DFT results

monoclinic CaGe2O5, -3% strain along [010], no Poisson relaxation
functional: GGA-PBEsol
strain energy Es: 9.611 meV/atom
uniaxial stress (tension positive): -9.154 GPa

CsAcSeTe in R3m, #160, uniaxial [0001] strain of -1.6%
functional: r²SCAN+D3(BJ)-ATM
strain energy Es: 1.185 meV/atom
uniaxial stress (tension positive): -0.558 GPa

Sn2Ge3SiN8 in R3m, #160, uniaxial [0001] strain of +1.5%
functional: PET-OMat-S (machine-learned potential)
strain energy Es: 2.751 meV/atom
uniaxial stress (tension positive): 5.166 GPa

PbCdSn2Se4 in P2/m, #10, ε_biax = +1.6% in the (001) plane
functional: BEEF-vdW
strain energy Es: 2.862 meV/atom
half-trace of the in-plane stress tensor (compression negative): 1.035 GPa